Computed values

## A-site-ordered perovskite Fe4Cu3GdO12, at 300 kelvin
r2SCAN+U results
κ_lat (grain size 100 nm): 3.7 W m⁻¹ K⁻¹
volumetric specific heat at constant volume: 3.16 MJ/(m³ K)
heat-capacity-weighted anharmonic phonon linewidth as a percentage of frequency: 2.1
100 × F_cubic/F_harmonic at classical thermal displacements: 14

## BiCu2F6 (bismuth copper fluoride) (P-1, No. 2)
r2SCAN+U results
net magnetization: 0.11 μB/atom

## PtAu2Bi4 intermetallic (Cmmm, No. 65), 197Au Mössbauer resonance
r2SCAN+rVV10 results
quadrupolar splitting for Au: 1.92 mm/s
zz component of the Au electric-field-gradient tensor in its principal axis system: 16.2 ×10²¹ V/m²
asymmetry parameter η of the Au EFG tensor: 0.88

## beta-Cu2BaS2, p-type carriers
HSE06 + spin-orbit coupling results
peak thermoelectric power factor per relaxation time at 300 K: 24 ×10¹⁰ W/(m K² s)
peak thermoelectric power factor per relaxation time at 600 K: 54 ×10¹⁰ W/(m K² s)
peak thermoelectric power factor per relaxation time at 900 K: 76 ×10¹⁰ W/(m K² s)

## CaFe2Si3 (Cmcm)
r2SCAN + spin-orbit coupling results
local orbital moment on Fe for spin quantisation along the a axis: 0.038 Bohr magnetons
m_orb(Fe) for M ∥ b: 0.038 Bohr magnetons

## HfO2 (hafnium oxide) (P42/nmc, No. 137), nitrogen-on-oxygen substitution, optimal growth conditions for forming the defect
r2SCAN with HSE06 band edges results
remark: further charges may be stable
formation energy (EF = Eg/2): 1.19 eV

## HfGeS4 (Cmc21, No. 36)
r2SCAN+rVV10 results
√⟨u_a²⟩ of Hf at 298 K: 0.066 Å
rms vibrational amplitude of Hf in the b direction at 298 K: 0.097 Å
root mean square atomic displacement (Hf, ∥ c, 298 K): 0.081 Å
√⟨u_a²⟩ of Ge at 298 K: 0.082 Å
rms vibrational amplitude of Ge in the b direction at 298 K: 0.108 Å
root mean square atomic displacement (Ge, ∥ c, 298 K): 0.085 Å

## Rb3LaNp2Te6 (rubidium lanthanum neptunium telluride) (C2/m, No. 12)
r2SCAN+rVV10 results
mean Bader basin volume V_Bader of Rb: 30.0 Å³
mean Bader basin volume V_Bader of La: 23.9 Å³
mean Bader basin volume V_Bader of Np: 24.3 Å³
mean Bader basin volume V_Bader of Te: 51.6 Å³

## zinc-blende GaAs, barium-on-gallium substitution
HSE06 results
trap level Et − Ev (1+/0): 0.34 eV
trap depth Ec − Et (1+/0): 1.01 eV
trap level Et − Ev (0/1-): 0.61 eV
trap depth Ec − Et (0/1-): 0.74 eV

## MnFe2Ni intermetallic (I4/mmm, No. 139)
r2SCAN + spin-orbit coupling results
local orbital moment on Mn for spin quantisation along the c axis: 0.015 Bohr magnetons
local orbital moment on Fe for spin quantisation along the c axis: 0.054 Bohr magnetons
local orbital moment on Mn for spin quantisation along the a axis: 0.014 Bohr magnetons
local orbital moment on Fe for spin quantisation along the a axis: 0.051 Bohr magnetons

## orthorhombic PdSe2(001) grown on orthorhombic SrN6(001)
r2SCAN+rVV10 with HSE06 band edges results
conduction band discontinuity ΔEc (positive if higher in the film): -1.55 eV

## Ti5MnSb2 (titanium manganese antimonide) (I4/mcm, No. 140)
r2SCAN + spin-orbit coupling results
local orbital moment on Mn for spin quantisation along the c axis: 0.003 Bohr magnetons
local orbital moment on Mn for spin quantisation along the a axis: 0.005 Bohr magnetons

## TaWMn4 intermetallic (P-3m1, No. 164)
r2SCAN + spin-orbit coupling results
MAE density: 8.31 MJ/m³
magnetic anisotropy ΔE: 1.1 meV per magnetic atom

## junction between Si1−xGex (x = 0.6875) and Si0.75Ge0.15625Sn0.09375 on a (001) Ge substrate
HSE06 + spin-orbit coupling results
remark: the electron barrier from the first layer into the second missed its lab check
valence band discontinuity ΔEv (positive if higher in the first layer): 0.203 eV
calculated bandgap of the second layer: 0.714 eV

## Ba5Pt2In (I4/mcm)
r2SCAN results
zz component of the Pt electric-field-gradient tensor in its principal axis system: -16.3 ×10²¹ V/m²
asymmetry parameter η of the Pt EFG tensor: 0.26
zz component of the In electric-field-gradient tensor in its principal axis system: -4.20 ×10²¹ V/m²
asymmetry parameter η of the In EFG tensor: 0.00
In quadrupolar coupling constant CQ (absolute value): 78.5 MHz
max. NQR freq. (In): 13.1 MHz

## amorphous Fe61B33Ta6
r2SCAN results
remark: a learned potential made the glass; the density missed its lab check
mean coordination by solid-angle shells: 11.860
mean bond length by solid-angle shells: 2.424 Å